When the complex formed by a Be-on-Ga substitution and Be at an interstitial site in wurtzite gallium nitride [P6<sub>3</sub>mc, no. 186] (charge +1, Cs symmetry, local vibrational mode: the 7th highest of 10, in a phonon gap) is calculated with DFT-r2SCAN (remark: its lab check passed, but had no case like this), the harmonic wavenumber is 466 cm-1.
We ran DFT-PBEsol on the band of the Ge-B stretch of BH2 bonded to Ge and Si (mixed with the Si-B stretch of BH2 bonded to Ge and Si; one mode per cell) at the reacting site after the step B2H6(g) → BH3* + BH3(g) (at the two atoms of one dimer (bare Si and bare Ge)) on otherwise H-passivated Si(001)-(2×1) surface (2.4 nm² cell) (remark: the product may have lower forms) and found that its harmonic wavenumber is 501 cm-1.
When the band of the bend of OH bonded to Si (the lower in wavenumber of 2 such; 3 modes per cell) at the reacting site before the step O-H* + O-Ru(C5H5)* → (O)2Ru* + CpH (earlier: RuCp2 binds at O-H and loses Cp as CpH) on a-SiO<sub>2</sub> terminated by OH at an areal density of 4.1 nm⁻² (1.5 nm² cell) is calculated with r2SCAN+rVV10 (remark: such values missed their lab check in r2SCAN+rVV10; one small patch, and a learned potential made the glass), the harmonic wavenumber (intensity-weighted mean) is 858 cm-1.
We ran rev-vdW-DF2 on the band of the antisymmetric Hf-O stretch of O bonded to two Hf (mixed with the antisymmetric Hf-O stretch of OH bonded to two Hf; one mode per cell) at the reacting site after the step O-H* + O-HfCl3* → (O)2HfCl2* + HCl (earlier: HfCl4 binds at O-H and loses Cl as HCl) on a-HfO<sub>2</sub> terminated by OH at an areal density of 6.7 nm⁻² (1.2 nm² cell) (remark: such values missed their lab check in r2SCAN+rVV10; one small patch, and a learned potential made the glass; the product may have lower forms) and found that its harmonic wavenumber is 646 cm-1.